At the DFT-r2SCAN level, Pb at the Ge position (PbGe) in rutile GeO₂ in P4₂/mnm (doped with 6.25% lead) shows a computed widest gap near the Fermi level of 2.085 eV and a computed gap between filled and empty levels of 2.085 eV. As measured, undoped GeO2 (rutile, P42/mnm) has an optical gap of 5.35 eV (direct-allowed transition).